First-principles data

formula  case  functional  remark  result
(O<sub>2</sub>)_i in amorphous In–Ga–Zn–O (In:Ga:Zn = 1:2:1)  void-adjacent site where it sits as triplet O<sub>2</sub> in charge state 0, neither O bonded to a metal  DD-PBE0  a learned potential made the glass; not checked against measurements, and a related check on crystals missed; one site in one model  (0/2-) transition level below the conduction band 0.85 eV; (0/-) acceptor level below the conduction band 1.01 eV; (-/2-) double acceptor level below the conduction band 0.69 eV
interstitial hydrogen in amorphous InGaZnO<sub>4</sub> quenched at 3 K/ps  mean across samples  DD-PBE0  a learned potential made the glass; not checked against measurements  E<sub>c</sub> − E(+1/-1) between the ground-state sites of the two charge states (q = -1: hydride only) -0.48 eV
oxygen vacancy (V_O) in amorphous indium gallium zinc oxide with In:Ga:Zn = 10:1:1  N = 177 atoms, sample 3  r²SCAN  a learned potential made the glass; not checked against measurements; the RPA puts such levels lower in energy; corrected for the glass's own relaxation  thermodynamic (+2/0) level measured downwards from the conduction band minimum, with the site optimized separately for each charge state -0.96 eV
molecular O<sub>2</sub> interstitial defect in amorphous InGaO (In/Ga = 3/1)  void-adjacent site where it sits as triplet O<sub>2</sub> in charge state 0, neither O bonded to a metal  HISS  a learned potential made the glass; not checked against measurements, and a related check on crystals missed; one site in one model  (0/2-) transition level below the conduction band 0.74 eV; (0/-) acceptor level below the conduction band 0.56 eV; (-/2-) double acceptor level below the conduction band 0.93 eV